Simulation summary

formula & symmetry & case & method & remark & distance from the Ta atom to its nearest neighbour, Si (charge -2) [Å] & displacement of the Ta atom from the lattice site (charge -2) [Å] \\
\hline
zinc blende Ge$_{0.5}$Si$_{0.5}$ & F$\bar{4}$3m, no. 216 & Ta on the Si site & DD-RSH-CAM & this charge state isn't settled & 2.45 & 2.27 \\